Simulation summary

- IrNi4, (100) film, about 8 Å thick ({310} on the underlying cubic axes), with Cu for the outermost Ni: DFT-HSE06 magnetic moment 0.82 μB per atom
- BeHg3TeS3 (space group Amm2): DFT-PBEsol Hill-averaged shear modulus G<sub>H</sub> 19.32 GPa, VRH-averaged elastic modulus E 52.21 GPa, highest phonon frequency at q = 0 for the cell used in the calculation 528.9 cm-1, mixing enthalpy with respect to Amm2 BeHg<sub>3</sub>Te<sub>4</sub> and Amm2 BeHg<sub>3</sub>S<sub>4</sub> -11.39 meV/atom, Poisson's ratio ν<sub>H</sub> in the Hill approximation 0.351, longitudinal wave velocity of the polycrystalline aggregate 3.445 km s⁻¹
- Zn<sub>7</sub>Cu<sub>2</sub>La<sub>3</sub> (space group C2/m, monoclinic), Ni<sub>Cu</sub> defect, substituted fraction x = 1/6: DFT-HSE06 electronic DOS in a window of about ±0.4 eV centered on the Fermi energy 0.522 states/eV per atom
- barium manganese rhodium phosphide (BaMnRhP2) (space group I-4m2), (100) surface plane, 3.9 Å thick film: SOGGA magnetic moment 0.65 μB per atom
- Pd<sub>7</sub>Pt<sub>2</sub> (space group P-31m, trigonal), (11-20) face, film thickness 9.5 Å: DFT-r2SCAN electronic DOS in a window of about ±0.2 eV centered on the Fermi energy 1.858 states/eV per atom
- Cd<sub>2</sub>BeSeTe<sub>2</sub> (space group Imm2, orthorhombic), (0 1 0) face, film thickness 6.4 Å: DFT-HSE06 E<sub>vac</sub> − E<sub>VBM</sub> 5.40 eV
- Mg<sub>3</sub>Se<sub>2</sub>Te (space group Cc, monoclinic), (0 1 0) face, film thickness 6.5 Å: DFT-r2SCAN E<sub>vac</sub> − E<sub>VBM</sub> 6.03 eV
- Rb2MgCl2I2 (space group I4/mmm), Br substituting for I, 1 in 10: DD-PBE0 calculated widest gap in the density of states around E<sub>F</sub> 5.977 eV, calculated gap between the highest occupied and lowest unoccupied levels 5.977 eV
- ZnTaTi<sub>2</sub> (space group P4/mmm, tetragonal), (1 1 0) face, film thickness 9.1 Å: BEEF-vdW calculated bandgap 0.00 eV
- CuAuSi (space group F-43m, cubic), (1 1 0) face, film thickness 4.0 Å: DFT (LDA) (remark: doubtful: it includes the strain energy of another functional's geometry) surface energy σ 1.09 J m⁻²
- TiNi4Au (space group F-43m), neutral Au vacancy, 24-atom cell, from the pure elements: DFT-PBEsol formation energy 2.74 eV
- Sn<sub>4</sub>PbSeTe<sub>4</sub> (space group I4/mmm, tetragonal), (1 0 0) face, film thickness 8.8 Å: DFT-HSE06 CBM depth below vacuum 3.86 eV
- Mn<sub>3</sub>WTi<sub>2</sub> (space group P4/mmm, tetragonal), W<sub>Mn</sub><sup>×</sup> defect (8-fold site), cell size N<sub>atoms</sub> = 24: SOGGA electronic DOS in a window of about ±0.4 eV centered on the Fermi energy 0.708 states/eV per atom, DOS spin polarization near E<sub>F</sub> -12.70 %, total spin moment m<sub>s</sub> of the cell 2.102 μ_B, maximum local spin moment 0.745 μ_B
- BiLaO<sub>3</sub> (space group R-3, rhombohedral), (0001) face, film thickness 9.9 Å: DFT-PBEsol CBM depth below vacuum 0.88 eV
- radium tin fluoride (RaSnF6) (space group R-3), neutral Li_i defect, 24-atom supercell: DFT-r2SCAN (remark: doubtful: the cell isn't fully relaxed) total spin moment m<sub>s</sub> of the cell 1 μ_B, maximum local spin moment 0.241 μ_B
- SnAuPt<sub>4</sub> (space group P2<sub>1</sub>/m, monoclinic), (0 0 1) face, film thickness 20.8 Å: DFT-HSE06 electronic DOS in a window of about ±0.2 eV centered on the Fermi energy 0.500 states/eV per atom
- Ge2Sb4STe7 (space group Cm), neutral Te vacancy (site 2 of 7), 42-atom cell, from the pure elements: DFT (LDA) (remark: doubtful: it includes the strain energy of another functional's geometry) formation energy 1.74 eV
- Cu<sub>4</sub>AuSc<sub>5</sub> (space group P4/mmm, tetragonal): DFT-HSE06 calculated bandgap 0.00 eV
- MgY4Zn2Al (space group R-3m): PET-OMat-S (machine-learned potential) lowest Γ-point phonon frequency excluding acoustic modes (imaginary reported as negative) 75.75 cm-1
- NiIr<sub>2</sub> (space group Immm, orthorhombic), (0 0 1) face, film thickness 11.7 Å: DFT-PBEsol electronic DOS in a window of about ±0.2 eV centered on the Fermi energy 1.498 states/eV per atom
- fluorite-type PtSn2 (space group Fm-3m): DFT-r2SCAN (remark: doubtful) electronic DOS in a window of about ±0.4 eV centered on the Fermi energy 0.393 states/eV per atom
- Cd8S7Se (space group Pmm2), neutral S vacancy (site 1 of 5), 32-atom cell, from the pure elements: MACE-MPA-0 (machine-learned potential) formation energy 2.79 eV
- Hg<sub>4</sub>Mg<sub>2</sub>Se<sub>3</sub>Te<sub>3</sub> (space group P1, triclinic), Al<sub>Hg</sub> defect (site 3 of 4), substituted fraction x = 1/12: BEEF-vdW (remark: doubtful: it includes the strain energy of another functional's geometry) energy of substitution -1.00 eV
- In2Te5 (space group C2/m): r2SCAN+D3(BJ)-ATM ΔE<sub>f</sub> -0.31 eV/atom; vs experiment: In2Te5 (phase not stated): formation enthalpy = -191.7 kJ/mol
- La12AgAu2Zn6Al3 (space group C2): PET-OMAD-S (machine-learned potential) (remark: doubtful: this method may have relaxed the cell to another structure than the given one) atomic volume 25.4 Å³ per atom
- CrNaRb<sub>2</sub>Cl<sub>6</sub> (space group Fm-3m, cubic): PBEsol+DMFT largest screened d-shell local moment in the paramagnetic phase 3.025 μ_B, max. instantaneous d moment 3.185 μ_B
- CuRu<sub>2</sub>NbTa<sub>2</sub>, (110) surface slab, roughly 8 Å in thickness, outermost Ru sites occupied by Ir: DFT-PBEsol average distance from each atom to its closest neighbor 2.578 Å, distance between the outermost atomic planes 6.953 Å, nearest-neighbor distance between a substituted site and the rest of the film 2.527 Å
- Co<sub>6</sub>Hf<sub>3</sub>B<sub>3</sub>Si<sub>2</sub>Ge (space group Fmm2, orthorhombic): DFT-PBEsol (remark: doubtful: it relaxed to a cell whose proportions differ from the given one's by over 8%) ΔE<sub>f</sub> -0.70 eV/atom
- SrSc2O4 (space group Fd-3m), Hg substituting for Sc, 1 in 8: DFT-r2SCAN calculated widest gap in the density of states around E<sub>F</sub> 2.179 eV, calculated gap between the highest occupied and lowest unoccupied levels 0.257 eV
- Al<sub>3</sub>Pd<sub>2</sub>Co (space group P4/mmm, tetragonal), (1 1 0) face, film thickness 4.1 Å: DFT-HSE06 magnetic moment 0.32 μB per atom
- Ag2ZnGeS4 (space group Pmn21), Sb substituting for Zn, 1 in 4: DFT-PBEsol calculated widest gap in the density of states around E<sub>F</sub> 0.592 eV, calculated gap between the highest occupied and lowest unoccupied levels 0.000 eV; vs experiment: undoped Ag2ZnGeS4 (tetragonal, I-42m): band gap = 2.5 eV
- LaCa<sub>2</sub>N<sub>2</sub> (space group R-3m, rhombohedral): r2SCAN+D3(BJ) electronic DOS in a window of about ±0.4 eV centered on the Fermi energy 0.173 states/eV per atom